Simulation summary

* O on C's site near the interface of SiO2 on the polar faces of 4H-SiC, 4.2 Å into the 4H-SiC from interface 1, the Si face, (0001), of 4H-SiC against SiO2: HSE06 hybrid DFT (remark: one site in one model; shallow levels aren't counted) stable charge state at the VBM of 4H-SiC 2 e, q(E_F = E_C), 4H-SiC 0.00 e